Simulation summary

According to HSE06 ΔSCF on r2SCAN+rVV10 geometries, a Ga atom (in CH5GaN; bonded to N and C, and to 2 N of the surface) of the adsorbed product of the step N-GaMe2* + NH3 → N-GaMe(NH2)* + CH4 (earlier: GaMe3 binds at N-H and loses Me as CH4) on (NH2 + H)/GaN(10-10) (one Ga-NH2 bond per top Ga, one N-H bond per top N) (at a coverage of 1.01/nm²) (remark: not checked against measurements; the product may have lower forms) has a core-level Ga 2p3/2 binding-energy shift (relative to Ga bonded to 3 C in gaseous GaMe3) of -2.01 eV.
At the PBEsol ΔSCF on r2SCAN+rVV10 geometries level, a surface Ga atom (bonded to 5 O; 1.7 Å below the adsorbate-free surface's top heavy atom) beside reacted TaCl5 (split into Cl4Ta (on Ga and O) and Cl (on Ga)) on pristine (010) facet of β-phase Ga2O3 (at a coverage of 0.73/nm²) (remark: its lab check passed, but had no case like this; the surface is metastable, as it has a lower form; other products may be lower) shows a core-level Ga 2p3/2 binding-energy shift (relative to the substrate's own line) of 0.40 eV.
At the r2SCAN ΔSCF on r2SCAN+rVV10 geometries level, a surface Ga atom (bonded to 3 As, and to C of the adsorbate; 0.2 Å below the adsorbate-free surface's top heavy atom) beside reacted GaMe3 (split into C2H6Ga (on As) and CH3 (on Ga)) on bare, unpassivated (110) In0.5Ga0.5As (at a coverage of 0.69/nm²) (remark: its lab check passed, but had no case like this; the alloy is an ordered stand-in; other products may be lower) shows a core-level Ga 2p3/2 binding-energy shift (relative to the substrate's own line) of -0.43 eV, an initial-state part of the Ga 2p3/2 shift (relative to the substrate's own line) of -0.67 eV and a final-state (screening) part of the Ga 2p3/2 shift (relative to the substrate's own line) of 0.24 eV.
According to r2SCAN ΔSCF on r2SCAN+rVV10 geometries, a Ga atom (bonded to 3 C, and to As of the surface) of intact adsorbed GaMe3 on bare, unpassivated (110) GaAs (at a coverage of 0.74/nm²) (remark: not checked against measurements; at best metastable, as a reacted form is lower) has a core-level Ga 2p3/2 binding-energy shift (relative to Ga bonded to 3 C in gaseous GaMe3) of -2.14 eV, an initial-state part of the Ga 2p3/2 shift (relative to Ga bonded to 3 C in gaseous GaMe3) of 0.00 eV and a final-state (screening) part of the Ga 2p3/2 shift (relative to Ga bonded to 3 C in gaseous GaMe3) of -2.14 eV.
At the HSE06 ΔSCF on r2SCAN+rVV10 geometries level, a Ga atom (bonded to 3 C, and to O of the surface) of intact adsorbed GaMe3 on amorphous HfO2 with 6.7 F per nm² (coverage 0.84 per nm²) (remark: not checked against measurements; one small patch, and a learned potential made the glass; the surface is metastable, as it has a lower form) shows a core-level Ga 2p3/2 binding-energy shift (relative to Ga bonded to 3 C in gaseous GaMe3) of -0.75 eV.
At the r2SCAN ΔSCF on r2SCAN+rVV10 geometries level, a Ga atom (bonded to 3 Cu of the surface) of reacted GaI3 (split into GaI (on Cu) and 2 × I (on Cu)) on bare Cu(111) (coverage 1.14 per nm²) (remark: not checked against measurements; other products may be lower) shows a core-level Ga 2p3/2 binding-energy shift (relative to Ga bonded to 3 I in gaseous GaI3, after adding the adsorbate-free surface's work function) of -3.75 eV, an initial-state part of the Ga 2p3/2 shift (relative to Ga bonded to 3 I in gaseous GaI3, after adding the adsorbate-free surface's work function) of -1.03 eV and a final-state (screening) part of the Ga 2p3/2 shift (relative to Ga bonded to 3 I in gaseous GaI3, after adding the adsorbate-free surface's work function) of -2.72 eV.
At the r2SCAN ΔSCF on r2SCAN+rVV10 geometries level, a Ga atom (in C2H6Ga; bonded to 2 C, and to 2 O of the surface) of the adsorbed product of the step O-H* + GaMe3 → O-GaMe2* + CH4 on hydroxylated α-Al2O3(0001), with 15.3 bridging OH per nm² (coverage 0.73 per nm²) (remark: not checked against measurements; the product may have lower forms) shows a core-level Ga 2p3/2 binding-energy shift (relative to Ga bonded to 3 C in gaseous GaMe3) of -2.20 eV and an initial-state part of the Ga 2p3/2 shift (relative to Ga bonded to 3 C in gaseous GaMe3) of -1.43 eV.